{"formula": "Hf3Co2Zn3", "sg": "P31m", "case": "Ni_{Co} defect, 1 out of 6", "xc": "HSE06", "density of states N(E) averaged over approximately E_F ± 0.4 eV [states/eV per atom]": 0.487}
{"formula": "MgScPt", "sg": "P31m", "case": "Cd substituting for Mg, 1 in 9", "xc": "r2SCAN+SOC", "density of states N(E) averaged over approximately E_F ± 0.4 eV [states/eV per atom]": 0.679}